{"compound": "CaMgSi₂O₆ in non-crystalline form", "system": "reaction Ca-O + H2 → Ca-H + H-O of one molecule with one Ca-O bond, representative site with a 2.33 Å Ca–O bond, target Ca bound to 8 O, leaving O bound to 1 Si, 1 Mg and 2 Ca inclined at 84°, 91° and 140° to the bond", "method": "transition-state theory on r2SCAN+rVV10", "remark": "not checked against measurements; a learned potential made the glass; other bonds change too; may be several orders of magnitude too high; the search is unsure in glasses with a metal; rough, as the saddle's unstable mode wasn't resolved; no tunnelling or back reaction", "log10 of the rate per bond in s⁻¹ (in equilibrium with the gas at 1 bar, 25 °C)": -29.8}
{"compound": "InGaZnO₄ in non-crystalline form", "system": "reaction Ga-O + NH3 → Ga-NH2 + H-O of one molecule with one Ga-O bond, for cleavage of one typical Ga–O bond of length 1.84 Å, Ga center bound to 4 O, departing O bound to 2 Ga and 1 Zn, angles at O of 111° and 113° to the bond", "method": "transition-state theory on r2SCAN+rVV10", "remark": "not checked against measurements; a learned potential made the glass; other bonds change too; may be several orders of magnitude too high; the search is unsure in glasses with a metal; the attacked bond doesn't fully break; no tunnelling or back reaction", "log10 of the rate per bond in s⁻¹ (in equilibrium with the gas at 1 bar, 25 °C)": -39.1}